compound  functional  result
orthorhombic NaAlF4(010)/monoclinic ScNbO4(110) heterointerface  r2SCAN+rVV10 with HSE06 band edges  valence-band edge of the film above that of the substrate -2.68 eV; conduction-band edge of the film above that of the substrate 1.48 eV
body-centered tetragonal In(101) grown on cubic CuI(111)B, coincidence cell 3  r2SCAN+rVV10  closest atomic contact across the interface 2.56 Å; interface dipole (ID) -0.829 eV